Computed values

We ran r2SCAN+rVV10 on Et2O adsorbed on α-cristobalite SiO2(101) with 4.9 single silanols per nm² (coverage 0.61 per nm², intact) and found that its length of the shortest O-H···O H-bond, measured from the surface H atom to the acceptor is 1.67 Å and its largest C-O bond length change upon adsorption is 0.018 Å.
When HBr adsorbate on non-crystalline Al₂O₃ with an areal density of 7.2 OH groups per nm² (not dissociated, surface concentration 0.90E14 cm-2) is calculated with r2SCAN+rVV10 (remark: one small patch, and a learned potential made the glass; the surface is metastable, as it has a lower form; at best metastable, as a reacted form is lower in r2SCAN+rVV10), the minimum H-bond length, adsorbate Br-H···O (H···acceptor distance) is 1.70 Å and the largest Br-H bond length change upon adsorption is 0.056 Å.
We ran r2SCAN+rVV10 on amorphous Si₃N₄ with 4.3 NH₂ and 4.3 NH per nm², with adsorbed CO₂ (not dissociated, surface concentration 0.86E14 cm-2) (remark: one small patch, and a learned potential made the glass; the surface is metastable, as it has a lower form; at best metastable, as a reacted form is lower in r2SCAN+rVV10) and found that its minimum H-bond length, surface N-H···O (H···acceptor distance) is 2.27 Å and its largest C-O bond length change upon adsorption is 0.004 Å.
When CHF3 adsorbed on Si(100)-(2×1), with one OH and one H on each dimer, and every OH on the same side of the row (coverage 0.85 per nm², intact) is calculated with r2SCAN+rVV10, the minimum H-bond length, surface O-H···F (H···acceptor distance) is 2.06 Å, the largest C-F bond length change upon adsorption is 0.014 Å and the largest C-H bond length change upon adsorption is -0.005 Å.
When 1,2,4-triazole adsorbed on TiN(111), with a full layer of NH in the places of the next N (not dissociated, surface concentration 1.08E14 cm-2) is calculated with r2SCAN+rVV10 (remark: an idealized termination), the length of the shortest N-H···N H-bond, measured from the surface H atom to the acceptor is 2.22 Å, the largest N-H bond length change upon adsorption is 0.016 Å, the largest C-N bond length change upon adsorption is -0.004 Å and the maximum change in N–N bond length upon adsorption is -0.001 Å.
We ran r2SCAN+rVV10 on SiMe3Cl adsorbed on Ge(100)-(2×1), with one OH and one H on each dimer, and every OH on the same side of the row (not dissociated, surface concentration 0.78E14 cm-2) (remark: at best metastable, as a reacted form is lower in r2SCAN+rVV10) and found that its minimum H-bond length, surface O-H···Cl (H···acceptor distance) is 2.27 Å and its largest Si-Cl bond length change upon adsorption is 0.034 Å.